Computed values

| Crystal | Case | Theory | Remark | Result |
|---|---|---|---|---|
| SiCl2/Mo(111) | - | detailed balance with unit sticking on RPBE//rev-vdW-DF2 | the same calculation in rev-vdW-DF2 missed its lab check on binding energies; some starts fell apart, so it may be short-lived | log10(k_des/s⁻¹) at 200 °C -10.2; log10(k_des/s⁻¹) at 300 °C -5.5; log10(k_des/s⁻¹) at 400 °C -2.3 |
| missing O atom with 2 H atoms added, near the boundary of amorphous Al2O3 on amorphous SiO2 | 2.1 Å into the amorphous Al2O3 from interface 1 | HISS | one site in one model; the same calculation in HSE06 missed its lab check | (+2/0) charge transition level above the VBM of amorphous Al2O3 3.78 eV |
| CuAu-I AlAs2Ga | boron on the gallium site (BGa), an ordered alloy | hybrid DFT (HSE06) | - | dNN(B–As) at q = 0 2.16 Å; Δr(B) from the lattice site, q = 0 0.01 Å |
| gas-phase dissociative electron attachment e⁻ + toluene → CH2Ph⁻ + H | - | r2SCAN-D4//ωB97X-D3(BJ) | not checked against measurements | thermochemical threshold Eth(0 K) 2.79 eV |
| monoclinic Hf0.5Zr0.5O2, space group P21/c, with In on 12.5% and Ta on 12.5% of cation sites | stress-free, one quasi-random Hf12Zr12In4Ta4O64 cell | DFT (r2SCAN) | not checked against measurements | min(apc, bpc, cpc) 5.124 Å; pseudocubic lattice parameter bpc, with apc ≤ bpc ≤ cpc 5.187 Å; longest pseudocubic lattice constant 5.312 Å |
| c-CH2CHCHCHCHCH/Ru(10-11) | - | rev-vdW-DF2 | - | nearest surface Ru distance from adsorbate C 2.13 Å; maximum C–C bond distance in the adsorbate 1.51 Å |
| initially clean α-Al2O3(0001) surface with 5.1 O atoms per nm² each replaced by 2 F | removal of one surface atom as AlF3(g), 1.37 nm² cell | rev-vdW-DF2//r2SCAN+rVV10 | not checked against measurements; an upper bound | energy cost of removal at the easiest site found, with any ligands abstracted from the surface 3.54 eV |
| wurtzite GaN | phosphorus–phosphorus defect pair (PN–PN), charge 0, atom: N with 4 Ga at 1.92 to 1.95 Å, 3.3 Å from the defect | r2SCAN ΔSCF | such values missed their lab check | EB(N 1s) − EB(N 1s, perfect crystal) -0.09 eV; initial-state contribution to the N 1s core-level shift relative to the perfect crystal -0.08 eV; final-state term of the N 1s CLS (referenced to the defect-free bulk) -0.01 eV |